Crystal  Space group  Method  Result
LaLuGeN2O2  P3m1, no. 156  HSE  computed lowest direct band-gap energy E_dir 2.674 eV; direction-averaged hole mass mh (harmonic mean) 1.783 m₀
NbMo5Ir2  P-4m2, no. 115  HSE  near-Fermi-level density of states (DOS, window half-width ≈ 0.2 eV) 0.658 states/eV per atom